Calculated properties

β-ZrF4 (100) surface, reaction Zr(py)2* + 4 F* → Zr vacancy + ZrF4(py)2(g) (py = pyridine) at a top Zr atom (originally bonded to 6 F), 1.54 nm² cell; r2SCAN+rVV10 (remark: not checked against measurements; a state may be metastable); desorption energy of the etch product: 4.25 eV
LaCl3(10-10) surface, reaction LaI* + 2 Cl* → La vacancy + LaCl2I(g) at a top La atom (originally bonded to 8 Cl), 1.96 nm² cell; RPBE//r2SCAN+rVV10 (remark: not checked against measurements); desorption energy of the etch product: 2.22 eV
NiCl2(10-14), reaction Ni* + 2 Cl* → Ni vacancy + NiCl2(g) at a top Ni atom (originally bonded to 5 Cl), 1.44 nm² cell; ωB97M-V//r2SCAN+rVV10 (remark: not checked against measurements); desorption energy of the etch product: 3.47 eV
bare wurtzite ZnO(10-10), reaction ZnCl2(CH3CN)2* + 2 H* (on O) → Zn vacancy holding 2 H + ZnCl2(CH3CN)2(g) at a top Zn atom (originally bonded to 3 O), 1.34 nm² cell; HSE06-D3(BJ)//r2SCAN+rVV10 (remark: not checked against measurements; a state may be metastable); desorption energy of the etch product: 3.26 eV
GaF3(01-12) at its sixfold site, reaction Ga(CH3)3* → Ga vacancy + Ga(CH3)3(g) at a top Ga atom (originally bonded to 6 F), 2.01 nm² cell; rev-vdW-DF2//r2SCAN+rVV10 (remark: not checked against measurements; a state may be metastable); desorption energy of the etch product: 2.59 eV
F-terminated α-Al2O3(0001) (15.3 F/nm²), reaction Al(CH3)3* → Al vacancy + Al(CH3)3(g) at a top Al atom (originally bonded to 3 O and 3 F), 1.37 nm² cell; r2SCAN+rVV10 (remark: not checked against measurements); desorption energy of the etch product: 0.72 eV
amorphous HfO2 with 6.7 F per nm², reaction HfBr3* + F* → Hf vacancy + HfFBr3(g) at a top Hf atom (originally bonded to 5 F and 1 O), 1.19 nm² cell; rev-vdW-DF2//r2SCAN+rVV10 (remark: not checked against measurements; a state may be metastable; one patch of a glass that a learned potential made; the surface is metastable, as it has a lower form); desorption energy of the etch product: 3.26 eV
YF3(010), reaction Y(NH3)* + 3 F* → Y vacancy + YF3(NH3)(g) at a top Y atom (originally bonded to 8 F), 1.66 nm² cell; ωB97M-V//r2SCAN+rVV10 (remark: not checked against measurements); desorption energy of the etch product: 6.42 eV
SrF2(111), reaction SrH2* → Sr vacancy + SrH2(g) at a top Sr atom (originally bonded to 7 F), 1.29 nm² cell; ωB97M-V//r2SCAN+rVV10 (remark: not checked against measurements); desorption energy of the etch product: 6.46 eV
β-ZrF4(100) slab with one ZrF4 unit added, reaction Zr(NMe2)2* + 2 F* → ZrF2(NMe2)2(g) at the added Zr atom (originally bonded to 6 F), 1.54 nm² cell; ωB97M-V//r2SCAN+rVV10 (remark: not checked against measurements; a state may be metastable); desorption energy of the etch product: 2.57 eV
fluorinated m-ZrO2(-111), F areal density 18.0 × 10¹⁴ cm⁻², reaction Zr(NH3)* + 4 F* → Zr vacancy + ZrF4(NH3)(g) at a top Zr atom (originally bonded to already come out onto the surface, 6.4 Å from its site, and has 6 F), in a rebuilt form of the surface, 1.33 nm² cell; RPBE//r2SCAN+rVV10 (remark: not checked against measurements; includes a rearrangement of the surface; the surface has many rebuilt forms, and lower ones may exist; the surface is metastable, as it has a lower form); desorption energy of the etch product: -0.21 eV
fluorinated m-ZrO2(-111), F areal density 18.0 × 10¹⁴ cm⁻², reaction Zr(HCOO)3* + F* → Zr vacancy + ZrF(HCOO)3(g) at a top Zr atom (originally bonded to already come out onto the surface, 6.4 Å from its site, and has 6 F), in a rebuilt form of the surface, 1.33 nm² cell; rev-vdW-DF2//r2SCAN+rVV10 (remark: not checked against measurements; includes a rearrangement of the surface; the surface has many rebuilt forms, and lower ones may exist; the surface is metastable, as it has a lower form); desorption energy of the etch product: 2.96 eV
six-coordinated surface site of ScF3(100), reaction Sc(CH3)2* + F* → Sc vacancy + ScF(CH3)2(g) at a top Sc atom (originally bonded to 6 F), 1.62 nm² cell; rev-vdW-DF2//r2SCAN+rVV10 (remark: not checked against measurements; includes a rearrangement of the surface; the vacancy's form may be peculiar to r2SCAN+rVV10); desorption energy of the etch product: 4.03 eV
LiF(100) surface, reaction Li(NMe2)* → Li vacancy + Li(NMe2)(g) at a top Li atom (originally bonded to 5 F), 1.18 nm² cell; RPBE//r2SCAN+rVV10 (remark: not checked against measurements); desorption energy of the etch product: 1.77 eV
MgF2(110) surface, reaction MgBr* + F* → Mg vacancy + MgFBr(g) at a top Mg atom (originally bonded to 5 F), 1.58 nm² cell; r2SCAN+rVV10 (remark: not checked against measurements; a state may be metastable); desorption energy of the etch product: 4.93 eV
HfF4(100) surface, reaction Hf(SCH3)2* + 2 F* → Hf vacancy + HfF2(SCH3)2(g) at a top Hf atom (originally bonded to 6 F), 1.52 nm² cell; HSE06-D3(BJ)//r2SCAN+rVV10 (remark: not checked against measurements; a state may be metastable); desorption energy of the etch product: 3.83 eV
bare (110) surface of rutile SnO2, reaction Sn(OCH3)4* + 4 H* (on O) → Sn vacancy holding 4 H + Sn(OCH3)4(g) at a top Sn atom (originally bonded to 5 O), 1.29 nm² cell; RPBE//r2SCAN+rVV10 (remark: not checked against measurements; a state may be metastable; sensitive to the slab's thickness); desorption energy of the etch product: 0.62 eV
Cu(111) with a single adatom, reaction Cu(hfac)* → Cu(hfac)(g) at the added Cu atom (originally bonded to 3 Cu), 1.37 nm² cell; rev-vdW-DF2//r2SCAN+rVV10 (remark: not checked against measurements); desorption energy of the etch product: 2.15 eV
amorphous AlF3, reaction Al(CH3)3* → Al vacancy + Al(CH3)3(g) at a top Al atom (originally bonded to 5 F), 1.39 nm² cell; HSE06-D3(BJ)//r2SCAN+rVV10 (remark: not checked against measurements; a state may be metastable; one site of one small amorphous model); desorption energy of the etch product: 2.03 eV
BaF2(111) surface, reaction Ba(CH3)* + F* → Ba vacancy + BaF(CH3)(g) at a top Ba atom (originally bonded to 7 F), 1.48 nm² cell; RPBE//r2SCAN+rVV10 (remark: not checked against measurements); desorption energy of the etch product: 3.88 eV
AlOF (amorphous), reaction Al(hfac)* + 2 F* → Al vacancy + AlF2(hfac)(g) at a top Al atom (originally bonded to 4 F and 2 O), in a rebuilt form of the surface, 1.39 nm² cell; rev-vdW-DF2//r2SCAN+rVV10 (remark: not checked against measurements; a state may be metastable; one site of one small amorphous model); desorption energy of the etch product: 4.09 eV
AgCl(100), reaction Ag(PMe3)2* + Cl* → Ag vacancy + AgCl(PMe3)2(g) at a top Ag atom (originally bonded to 4 Cl), 1.81 nm² cell; RPBE//r2SCAN+rVV10 (remark: not checked against measurements; a state is an ion pair, not a neutral adsorbed molecule; a state may be metastable; the whole slab distorted, so it may not be the real surface); desorption energy of the etch product: -0.09 eV
SnF4(001) surface, reaction Sn(hfac)4* → Sn vacancy + Sn(hfac)4(g) at a top Sn atom (originally bonded to 6 F), 1.65 nm² cell; RPBE//r2SCAN+rVV10 (remark: not checked against measurements; a state may be metastable); desorption energy of the etch product: -1.59 eV
MgCl2(10-14) surface, reaction Mg(acnac)* + Cl* → Mg vacancy + MgCl(acnac)(g) (acnac = 4-iminopent-2-en-2-olate) at a top Mg atom (originally bonded to 5 Cl), 1.56 nm² cell; ωB97M-V//r2SCAN+rVV10 (remark: not checked against measurements); desorption energy of the etch product: 2.95 eV